Calculated properties

Compound; System; Functional; Remark; Result
CH3OH* → CH3O* + H* on acac-precovered Ru(10-15) (1.8 acac/nm²); 1.69 nm² cell, acac: acetylacetonate; r2SCAN+rVV10//rev-vdW-DF2; "the same calculation in rev-vdW-DF2 missed its lab check on clean surfaces' barriers; the barrier may be too high, as the path starts above the reactants' lowest state"; "activation barrier from the adsorbed reactant 1.36 eV; reverse activation barrier from the separately adsorbed products 2.01 eV"
reaction Hf(N(CH3)2)2Cp(NH)* → Hf(N(CH3)2)2(Cp)* + NH* on Hf/N-terminated HfN(100); -; rev-vdW-DF2; "this method missed its lab check; the barrier may be far too high, as the path may not begin at the reactant's lowest pose; only an estimate, as no saddle converged"; activation barrier from the adsorbed reactant 1.76 eV
reaction MoO(acac)2(OH)* → MoO2(acac)2* + H* on Mo(111); acac: acetylacetonate; RPBE//rev-vdW-DF2; "close to its periodic image, so may depend on the cell's size; the barrier may be far too high, as the path may not begin at the reactant's lowest pose"; activation barrier from the adsorbed reactant 1.31 eV
the reaction H2O2* → OOH* + H* on Rh(111) precovered with 1.9 (EtCp) per nm²; 1.57 nm² cell; rev-vdW-DF2; "this method missed its lab check on clean surfaces' barriers; a reactant or product has no intact minimum"; activation barrier from the adsorbed reactant 0.50 eV